First-principles data

Crystal & System & Functional & Remark & Isotropic ¹⁷O hyperfine coupling a [MHz] & Axial ¹⁷O hyperfine coupling b (A∥ = a + 2b) [MHz] & Quadrupole coupling eQVzz/h of ¹⁷O [MHz] & Net spin on the atom (in its Voronoi cell) [electrons] \\
\hline
monoclinic hafnium oxide & (O_i + Ti_Hf) complex, charge -1, spin 1/2, about C1 symmetry, nucleus: O with 3 Hf at 2.04 to 2.15 Å, 2.53 Å from the atom with the most spin & DD-PBE0 on HSE06 geometries & this charge is never the stable one & -7.40 & -5.82 & 0.98 & 0.032 \\